First-principles data

Calculations on Bi at the Al position in sapphire (Al2O3) (in its lowest form at each charge) with HSE (remark: not checked against measurements) yield a relaxation volume of the defect with charge 0 of 16.8 Å3, a formation energy sensitivity to equibiaxial tensile strain in the (001) plane for the defect with charge 0, ∂E_form/∂ε of -548 meV/% and a strain derivative of the defect formation energy under uniaxial tension along [100], charge state 0 of -192 meV/%.
Calculations on Ti at the In position in zinc-blende InP (in its lowest form at each charge) with DD-r2SCAN yield a relaxation volume of the defect with charge 0 of -5.3 Å3, a minimum dE_f/dε over defect orientations for biaxial tensile strain in the (001) plane, charge state 0 of 13 meV/%, a largest (most positive or least negative) strain derivative of the formation energy among defect orientations, (001) biaxial tension, q = 0 of 38 meV/%, a rate of change of the formation energy with uniaxial-stress tensile strain along [110], q = 0, lowest value over orientations of 7 meV/% and a dE_f/dε for uniaxial stress ∥ [110] (ε > 0 in tension, q = 0, max. over orientations) of 19 meV/%.
With r²SCAN, we obtain for Li at the Mo position in C11b MoSi2 (remark: not checked against measurements) a trace of the relaxation volume tensor of 1.1 Å3, a dE_f/dε for biaxial strain in the (001) plane, tension positive of -25 meV/% and a ∂E_form/∂ε for [100] uniaxial loading with free lateral relaxation, tensile strain positive of -9 meV/%.
Calculations on O substituting for Rh in an off-center position in Rh (Fm-3m) with r²SCAN yield a relaxation volume in a 216-site supercell of 0.5 Å3, a nearest defect atom–Rh distance of 1.97 Å, a displacement of the O defect atom from its site center of 1.05 Å and a Bader net charge of the oxygen atom forming the defect of -0.80 e.
Calculations on interstitial S in Ir (Fm-3m) (most stable site, S next to 6 Ir) with r²SCAN (remark: rough, from a coarse k-mesh) yield a trace of the relaxation volume tensor of 19.4 Å3.
With r²SCAN, we obtain for a complex of F at the O position and an O vacancy in bixbyite In2O3 (Ia-3) (in the lowest form on its migration path) (remark: the pair may not be bound; a rival form or path lies close; an unsure charge correction; not checked against measurements) a relaxation volume of the defect with charge +3, electron chemical potential at the VBM of 7.1 Å3 and a relaxation volume of the defect with charge +3, electron chemical potential at the CBM of 23.3 Å3.
With r2SCAN (VASP), we obtain for scandium on a gallium site at an antiphase domain boundary lying on (110) in GaAs (F-43m) (after sliding sideways from the ideal structure, charge 0) a ΔV_rel at a site remote from the fault plane of 11.7 Å3.
With r²SCAN, we obtain for an Ar interstitial in Cu (Fm-3m) (most stable site, Ar takes a site of Cu and pushes that atom out, Ar next to 13 Cu, host Cu displaced off the lattice sites) (remark: rough, from a coarse k-mesh) a trace of the relaxation volume tensor of 37.2 Å3.
Calculations on Ti at the Si position in β-Si3N4 (P6_3/m) (in its lowest form at each charge) with r²SCAN (remark: not checked against measurements) yield a relaxation volume of the defect with charge 0 of 7.2 Å3, a formation energy sensitivity to equibiaxial tensile strain in the (001) plane for the defect with charge 0, ∂E_form/∂ε of -141 meV/%, a rate of change of the formation energy with uniaxial-stress tensile strain along [100], q = 0, lowest value over orientations of -70 meV/% and a dE_f/dε for uniaxial stress ∥ [100] (ε > 0 in tension, q = 0, max. over orientations) of -22 meV/%.
With DD-r2SCAN, we obtain for a complex of Hf at the Al position and an Al vacancy in wurtzite AlN (P6_3mc) (in its lowest form at each charge) (remark: not checked against measurements) a relaxation volume of the defect with charge -2, electron chemical potential at the VBM of 10.2 Å3, a relaxation volume of the defect with charge -2, electron chemical potential at the CBM of -3.8 Å3, a ∂E^f/∂ε_biax, (001) plane, tensile ε > 0, q = -2, EF = VBM of -668 meV/%, a minimum ∂E_form/∂ε over orientations, uniaxial tension along [100] with lateral relaxation, charge state -2, Fermi level at Ev of -259 meV/% and a maximum strain derivative of the defect formation energy over orientations, uniaxial tension along [100], charge state -2, Fermi level at the VBM of -227 meV/%.
Calculations on a complex of Zn on a lattice site and an O interstitial in diamond cubic Si (in its lowest form at each charge) with HSE (remark: the pair may not be bound) yield a relaxation volume of the defect with charge -2, electron chemical potential at the VBM of 13.1 Å3, a relaxation volume of the defect with charge -2, electron chemical potential at the CBM of 18.8 Å3, a lower bound over defect orientations of the formation energy change per unit tensile biaxial strain in the (001) plane, charge -2, Fermi level at VBM of -104 meV/%, an upper bound over defect orientations of the formation energy change per unit tensile biaxial strain in the (001) plane, charge -2, Fermi level at VBM of -94 meV/%, a minimum ∂E_form/∂ε over orientations, uniaxial tension along [110] with lateral relaxation, charge state -2, Fermi level at Ev of -97 meV/% and a maximum strain derivative of the defect formation energy over orientations, uniaxial tension along [110], charge state -2, Fermi level at the VBM of 0 meV/%.
Calculations on Cu at the Si position in sinoite (Si2N2O) (in its lowest form at each charge) with DD-r2SCAN (remark: not checked against measurements) yield a relaxation volume of the defect with charge -1, electron chemical potential at the VBM of 8.1 Å3 and a relaxation volume of the defect with charge -1, electron chemical potential at the CBM of -2.0 Å3.
With HSE, we obtain for a complex of an O vacancy and an O vacancy in α-quartz GeO2 (P3_121) (in its lowest form at each charge) (remark: not checked against measurements) a relaxation volume of the defect with charge 0 of -18.9 Å3, a formation energy sensitivity to equibiaxial tensile strain in the (001) plane for the defect with charge 0, ∂E_form/∂ε of 47 meV/%, a rate of change of the formation energy with uniaxial-stress tensile strain along [100], q = 0, lowest value over orientations of 0 meV/% and a dE_f/dε for uniaxial stress ∥ [100] (ε > 0 in tension, q = 0, max. over orientations) of 28 meV/%.
Calculations on B on Si's site next to N on C's site in 3C-SiC (F-43m) (in its lowest form at each charge) with DD-r2SCAN (remark: not checked against measurements) yield a relaxation volume of the defect with charge 0 of -7.0 Å3, a formation energy sensitivity to equibiaxial tensile strain in the (001) plane for the defect with charge 0, ∂E_form/∂ε of 138 meV/%, a rate of change of the formation energy with uniaxial-stress tensile strain along [110], q = 0, lowest value over orientations of 25 meV/% and a dE_f/dε for uniaxial stress ∥ [110] (ε > 0 in tension, q = 0, max. over orientations) of 121 meV/%.
With HSE, we obtain for Pt at the Ga position in wurtzite GaN (in its lowest form at each charge) (remark: not checked against measurements) a relaxation volume of the defect with charge -1, electron chemical potential at the VBM of 6.4 Å3, a relaxation volume of the defect with charge -1, electron chemical potential at the CBM of 0.3 Å3, a ∂E^f/∂ε_biax, (001) plane, tensile ε > 0, q = -1, EF = VBM of -19 meV/% and a formation energy change per unit tensile strain under [100] uniaxial stress, q = -1, EF at the valence band maximum of -7 meV/%.
With GGA-PBEsol, we obtain for a complex of In on a lattice site and the vacancy in Al (Fm-3m) (in the lowest form on its migration path) (remark: this method missed its lab check) a trace of the relaxation volume tensor of 3.8 Å3.
Calculations on a complex of B at the Si position and a Cu interstitial in α-quartz SiO2 (P3_221) (in its lowest form at each charge) with r²SCAN (remark: not checked against measurements) yield a relaxation volume of the defect with charge +1, electron chemical potential at the VBM of -8.4 Å3 and a relaxation volume of the defect with charge +1, electron chemical potential at the CBM of 6.5 Å3.
Calculations on N on a lattice site in diamond-cubic Ge (in its lowest form at each charge) with DD-r2SCAN yield a relaxation volume of the defect with charge +1, electron chemical potential at the VBM of -23.8 Å3, a relaxation volume of the defect with charge +1, electron chemical potential at the CBM of -16.0 Å3, a ∂E^f/∂ε_biax, (001) plane, tensile ε > 0, q = +1, EF = VBM of 143 meV/% and a formation energy change per unit tensile strain under [110] uniaxial stress, q = +1, EF at the valence band maximum of 70 meV/%.
Calculations on migration of the O interstitial in Ru (P6_3/mmc) (at the highest saddle for diffusion along [001], O next to 3 Ru) with r²SCAN (remark: rough, from a coarse k-mesh) yield a trace of the relaxation volume tensor of 11.0 Å3.
Calculations on migration of the F interstitial in TaC (Fm-3m) (at rest F takes a site of C and pushes that atom out, at the highest saddle for diffusion in three dimensions, F next to 1 C and 3 Ta, host C displaced off the lattice sites) with r²SCAN (remark: rough, from a coarse k-mesh) yield a trace of the relaxation volume tensor of 13.5 Å3.
Calculations on Cu at the Ni position in CaF2-type NiSi2 with r²SCAN (remark: not checked against measurements) yield a trace of the relaxation volume tensor of 5.2 Å3, a dE_f/dε for biaxial strain in the (001) plane, tension positive of -32 meV/% and a ∂E_form/∂ε for [100] uniaxial loading with free lateral relaxation, tensile strain positive of -10 meV/%.
Calculations on Ir on a lattice site in body-centered cubic Ta with RPBE (remark: the same calculation in PBEsol missed its lab check) yield a trace of the relaxation volume tensor of -5.6 Å3, a dE_f/dε for biaxial strain in the (110) plane, tension positive of 65 meV/% and a ∂E_form/∂ε for [100] uniaxial loading with free lateral relaxation, tensile strain positive of 16 meV/%.
With r²SCAN, we obtain for a F interstitial in zircon-type HfSiO4 (in the lowest form on its migration path) (remark: a rival form or path lies close; not checked against measurements) a relaxation volume of the defect with charge +1, electron chemical potential at the VBM of 8.4 Å3 and a relaxation volume of the defect with charge +1, electron chemical potential at the CBM of 12.3 Å3.
With r²SCAN, we obtain for B on Mg's site next to interstitial H in MgO (Fm-3m) (in its lowest form at each charge) (remark: not checked against measurements) a relaxation volume of the defect with charge 0 of 4.5 Å3, a formation energy sensitivity to equibiaxial tensile strain in the (001) plane for the defect with charge 0, ∂E_form/∂ε of -64 meV/%, a rate of change of the formation energy with uniaxial-stress tensile strain along [110], q = 0, lowest value over orientations of -67 meV/% and a dE_f/dε for uniaxial stress ∥ [110] (ε > 0 in tension, q = 0, max. over orientations) of 6 meV/%.